First-principles data

At the hybrid DFT (HSE06) level, IrAl8 [I4/mmm] (pressure: 10 GPa) shows a N(E) within ~0.2 eV of E_F of 0.359 states/eV per atom.

According to HISS, PrNiSi [P4/nmm] has a N(E) within ~0.2 eV of E_F of 0.525 states/eV per atom, a spin polarization near the Fermi level of 15.78 % and a maximum spin magnetic moment on a single atom of 2.044 μB.